Simulation summary

Ba3Ir4Si16 (I4/mmm)
functional: r²SCAN
mean Bader atomic volume of barium: 23.3 Å^3
mean Bader atomic volume of iridium: 24.7 Å^3
mean Bader atomic volume of silicon: 16.4 Å^3

Mg2CrF6 (P42/mnm, #136)
functional: r2SCAN+U
mean Bader atomic volume of magnesium: 4.5 Å^3
mean Bader atomic volume of chromium: 10.2 Å^3
mean Bader atomic volume of fluorine: 13.9 Å^3

Sr2ScPd4Sn3 (P-4m2, #115)
functional: r²SCAN
mean Bader atomic volume of strontium: 19.7 Å^3
mean Bader atomic volume of scandium: 13.3 Å^3
mean Bader atomic volume of palladium: 25.8 Å^3
mean Bader atomic volume of tin: 25.3 Å^3

Pd2AuGa (Fmmm, #69)
functional: r²SCAN
mean Bader atomic volume of palladium: 15.8 Å^3
mean Bader atomic volume of gold: 17.9 Å^3
mean Bader atomic volume of gallium: 11.8 Å^3